DFT results

Formula, System, Functional, Remark, Result
amorphous InGaZnO4 of low density (5.24 g/cm³), "O atom (bonded to 2 In and 2 Zn; 3.12 Å from the defect) at an O vacancy (charge +2; the missing O was bonded to 1 In, 1 Ga and 1 Zn; nearest metals Zn at 2.2 Å, Ga at 3.0 Å, Zn at 3.4 Å, In at 3.4 Å and Zn at 3.4 Å)", LAK on r2SCAN geometries, such values missed their lab check; a learned potential made the glass; the structure isn't a minimum in HSE06; includes a lasting rearrangement of the glass, quadrupole coupling C_Q of ¹⁷O -3.24 MHz
surface step CCHCHCHCC* + O* → CCHCCHCC* + OH* on the (10-15) face of ruthenium, -, harmonic transition-state theory on RPBE//rev-vdW-DF2, "the barrier may be too low, as DFT didn't follow the whole path; the barrier may be far too high, as the path may not begin at the reactant's lowest pose", "log10 of the forward rate constant in s⁻¹ (200 °C, per site at unit coverages) -12.8; log10 of the forward rate constant in s⁻¹ (300 °C, per site at unit coverages) -8.2; log10 of the forward rate constant in s⁻¹ (400 °C, per site at unit coverages) -4.9; log10 of the backward rate constant in s⁻¹ (300 °C, per site at unit coverages) -0.5"
fluorinated monoclinic HfO2(-111) at a coverage of 18.3 F nm⁻², "one impact of a neutral 35 eV Ar atom, incident along the normal, aimed at a point 0.1 Å from the middle of the widest gap between the top atoms, on a line that passes 1.73 Å from F 1.0 Å above the top and 1.85 Å from F 0.3 Å above the top, slab at 0 K, depths below the host's highest atom, negative above it", r2SCAN molecular dynamics, "one trajectory, not a mean", kinetic energy of the projectile (at 1 fs) 35.03 eV; kinetic energy of the projectile (at 6 fs) 35.01 eV; kinetic energy of the projectile (at 11 fs) 34.61 eV; kinetic energy of the projectile (at 16.1 fs) 32.57 eV; kinetic energy of the projectile (at 21.5 fs) 23.72 eV; kinetic energy of the projectile (at 26.7 fs) 4.76 eV
Si3N4 with an amorphous structure, "one H2 molecule, at the limiting aperture of a single model cell, centered 1.38 Å from the closest atom of the undeformed glass, with a nearest contact of 1.92 Å from diffusant H to network N", r2SCAN+rVV10, "not checked against measurements; a learned potential made the glass; for the intact gas, which may also react with the glass; the gas reacts beyond the saddle", "barrier to permeation (highest point of the easiest path through the glass, relative to the free gas) 2.71 eV; barrier to diffusion (highest point of the easiest path through the glass, relative to the lowest site) 2.66 eV; zero-point correction to the barrier to permeation 0.21 eV"